DFT results

With DFT-r2SCAN, we obtain for PtRhCr (#12) a formation energy of -0.28 eV atom⁻¹. With DFT-r2SCAN, we obtain for In5CoTm (#123) a formation energy of -0.28 eV atom⁻¹. With DFT-r2SCAN, we obtain for Mn5CsS8 (#1) a formation energy of -1.00 eV atom⁻¹. Calculations on ScCs3O3 (#14) with r2SCAN+rVV10 yield a formation energy of -2.26 eV atom⁻¹. With r2SCAN+rVV10, we obtain for Pb2TlKCl6 (#146) a formation energy of -1.54 eV atom⁻¹. With r2SCAN+rVV10, we obtain for ZnNa2GeSe4 (#82) a formation energy of -0.85 eV atom⁻¹. Calculations on CrAgF6 (#2) with r2SCAN+U yield a formation energy of -2.16 eV atom⁻¹. With DFT-r2SCAN, we obtain for Na3Cr3USe8 (R-3m) a formation energy of -1.17 eV atom⁻¹. With DFT-r2SCAN, we obtain for ZnPdTi (#194) a formation energy of -0.52 eV atom⁻¹. With r2SCAN+rVV10, we obtain for PaLaRb2S4 (#10) a formation energy of -1.93 eV atom⁻¹. With DFT-r2SCAN, we obtain for In3Au4Ba2Ge (#115) a formation energy of -0.59 eV atom⁻¹. With DFT-r2SCAN, we obtain for SnPtPdRh (#216) a formation energy of -0.32 eV atom⁻¹. With DFT-r2SCAN, we obtain for Ga3InCa3 (#12) a formation energy of -0.54 eV atom⁻¹. Calculations on MoZr (#129) with DFT-r2SCAN yield a formation energy of 0.01 eV atom⁻¹. Calculations on Zn4Cu3Ni (#123) with DFT-r2SCAN yield a formation energy of -0.14 eV atom⁻¹. Calculations on Fe2MgKCl8 (#12) with r2SCAN+U+rVV10 yield a formation energy of -1.50 eV atom⁻¹.